- Au10CoNi (#139): TASK (remark: not the ground state) electronic DOS in a window of about ±0.4 eV centered on the Fermi energy 0.467 states/eV per atom, spin polarization near the Fermi level -41.87 %, maximum local spin moment 2.255 μB
- Y3AsS2 (P-3m1): r²SCAN+D3(BJ) electronic DOS in a window of about ±0.4 eV centered on the Fermi energy 0.360 states/eV per atom
- ZnTa2Se6 (#136): r2SCAN electronic DOS in a window of about ±0.4 eV centered on the Fermi energy 0.262 states/eV per atom
- ZnPdPtSi2 (#5): PBEsol electronic DOS in a window of about ±0.4 eV centered on the Fermi energy 0.298 states/eV per atom, maximum zone-centre phonon frequency ω_max of the modelled cell 419.1 cm-1, ZnPt2Si2–ZnPd2Si2 mixing energy (C2/m endmembers as reference) -6.158 meV atom⁻¹
- Ta2NbVS8 (#25): LDA electronic DOS in a window of about ±0.4 eV centered on the Fermi energy 0.669 states/eV per atom, maximum local spin moment 0.594 μB
- B2 cobalt monoaluminide: HSE06 electronic DOS in a window of about ±0.4 eV centered on the Fermi energy 0.233 states/eV per atom
- WNbS2Se2 (Cm): HSE06 electronic DOS in a window of about ±0.4 eV centered on the Fermi energy 0.332 states/eV per atom
- Ca4N4SeS (C2): LDA electronic DOS in a window of about ±0.4 eV centered on the Fermi energy 0.526 states/eV per atom, maximum zone-centre phonon frequency ω_max of the modelled cell 1598 cm-1
- Ti8NbVCo2 (I4/mmm), +3% biaxial strain in the (001) plane, other dimensions held: HSE06 electronic DOS in a window of about ±0.4 eV centered on the Fermi energy 1.187 states/eV per atom
- Mg2Pd3Si (#166): PBEsol electronic DOS in a window of about ±0.4 eV centered on the Fermi energy 0.266 states/eV per atom
- chromium diselenide (#205), on the lattice of CrS2: r2SCAN electronic DOS in a window of about ±0.4 eV centered on the Fermi energy 0.232 states/eV per atom, spin polarization near the Fermi level -24.65 %, maximum local spin moment 2.450 μB
- In5N2PSb2 (#44): PBEsol electronic DOS in a window of about ±0.4 eV centered on the Fermi energy 0.240 states/eV per atom, maximum zone-centre phonon frequency ω_max of the modelled cell 460.4 cm-1
- Sr2AgAl (#5): r²SCAN+D3(BJ)-ATM electronic DOS in a window of about ±0.4 eV centered on the Fermi energy 0.743 states/eV per atom
- ScNi2Si2 (#139), on the lattice of EuNi2Si2: HSE12s electronic DOS in a window of about ±0.4 eV centered on the Fermi energy 0.457 states/eV per atom
- Nb11Os (#71): optPBE-vdW electronic DOS in a window of about ±0.4 eV centered on the Fermi energy 1.145 states/eV per atom
- SnPb5Si4Ge2 (#8): vdW-DF2 electronic DOS in a window of about ±0.4 eV centered on the Fermi energy 0.123 states/eV per atom
- Au2SiBi2 (#11): optB88-vdW electronic DOS in a window of about ±0.4 eV centered on the Fermi energy 0.440 states/eV per atom
- TiMo3Si2C6 (#156): HSE06 electronic DOS in a window of about ±0.4 eV centered on the Fermi energy 0.303 states/eV per atom
- AuSeO3 (#11): PBEsol electronic DOS in a window of about ±0.4 eV centered on the Fermi energy 0.363 states/eV per atom
- Ag3AuIn8 (#221): r2SCAN electronic DOS in a window of about ±0.4 eV centered on the Fermi energy 0.343 states/eV per atom, VRH shear modulus G 14.31 GPa, E_Hill 39.65 GPa, maximum zone-centre phonon frequency ω_max of the modelled cell 149.7 cm-1, AuIn2–AgIn2 mixing energy (Fm-3m endmembers as reference) 0.704 meV atom⁻¹, VRH Poisson's ratio 0.385
- indium monoantimonide (#63), +1.2% biaxial strain in the (010) plane: PBEsol (remark: doubtful: it relaxed to a cell whose proportions differ from the given one's by over 8%) electronic DOS in a window of about ±0.4 eV centered on the Fermi energy 0.385 states/eV per atom, E_strain 2.557 meV atom⁻¹, direction-averaged in-plane stress σip (positive for tension) 1.207 GPa
- Au2CuAgIn8 (I4/mmm): BLYP electronic DOS in a window of about ±0.4 eV centered on the Fermi energy 0.397 states/eV per atom
- V9Ti2Re (#65), +3% biaxial strain in the (010) plane: HSE06 electronic DOS in a window of about ±0.4 eV centered on the Fermi energy 1.046 states/eV per atom, E_strain 12.65 meV atom⁻¹, direction-averaged in-plane stress σip (positive for tension) 4.100 GPa
- VW (#227), 2 + 2 superlattice: MN15-L electronic DOS in a window of about ±0.4 eV centered on the Fermi energy 0.910 states/eV per atom